## trigonal Pt2 Se6 Sn1 (P-3m1), point defect Br_Se (site 2 of 3), substituted fraction x = 1/24
optB88-vdW results
density of states within about 0.4 eV of the Fermi energy: 0.238 states/eV per atom

## rock-salt ZrN
LDA results
density of states within about 0.4 eV of the Fermi energy: 0.305 states/eV per atom

## Bi8TeSe3 (P3m1), Sn substituting for Bi (site 6 of 8), 1 in 32
r2SCAN+D3(BJ)-ATM results
density of states within about 0.4 eV of the Fermi energy: 0.420 states/eV per atom

## trigonal Ba3 N1 (P-31m), point defect V_Ba⁰, 24-site supercell
LDA results
density of states within about 0.4 eV of the Fermi energy: 0.645 states/eV per atom

## orthorhombic Si2 Ti1 Zr1 (Pmn21), point defect Hf_Zr, -3% biaxial strain in the (001) plane (indexed on the ordered cell), 25% Hf doping
PBEsol results
density of states within about 0.4 eV of the Fermi energy: 0.357 states/eV per atom

## tetragonal Ge3 Pb2 Sn1 (I-4m2)
PBEsol results
remark: doubtful
density of states within about 0.4 eV of the Fermi energy: 0.159 states/eV per atom

## orthorhombic Fe1 H1 Se2 (Pnnm), +0.8% biaxial strain in the (001) plane, indexed on the ordered cell
PBEsol results
remark: doubtful: the average over energy may be far from the value at the Fermi level itself, and can even change the other way
density of states within about 0.4 eV of the Fermi energy: 0.610 states/eV per atom
electron spin polarization in an energy window around EF: -10.38 %

## orthorhombic B4 Ge1 Li1 (Pmmm), point defect In_Li, substituted fraction x = 1/4
PBE results
density of states within about 0.4 eV of the Fermi energy: 0.246 states/eV per atom

## hexagonal Cu2 H2 Th1 (P6/mmm), point defect V_Th⁰, 30-site supercell
r2SCAN+SOC results
density of states within about 0.4 eV of the Fermi energy: 0.374 states/eV per atom

## TaWS4 (P-6m2)
PBE+D3(BJ) results
density of states within about 0.4 eV of the Fermi energy: 0.331 states/eV per atom

## Si5C3 (P1), neutral C vacancy (site 3 of 3), 32-atom cell
PBEsol results
remark: doubtful: it relaxed to a cell whose proportions differ from the given one's by over 8%
density of states within about 0.4 eV of the Fermi energy: 0.136 states/eV per atom

## ZnMn2Se4 (I41/amd)
LDA results
density of states within about 0.4 eV of the Fermi energy: 0.501 states/eV per atom
electron spin polarization in an energy window around EF: 40.78 %
largest local spin magnetic moment μ_spin: 3.742 Bohr magnetons